Calculated properties

Within r2SCAN+rVV10, the reaction O-Al(iBu)2* + H → O-Al(iBu)* + isobutane (ligand's removal by a hydrogen atom; following O-H* + Al(iBu)3 → O-Al(iBu)2* + isobutane; the grafted Al is bonded to one O and one OH of the surface) on α-cristobalite SiO2(101) slab with 4.9 single Si–OH groups per square nanometer of surface (cell area 1.63 nm²) is found to have a position of the slab's highest filled level on the vacuum scale prior to the reaction step of -5.92 eV, an energy of the slab's lowest unoccupied state relative to the vacuum level before reaction of -1.64 eV and an outward dipole moment of the cell at the transition state relative to the unreacted surface of 0.21 e Å.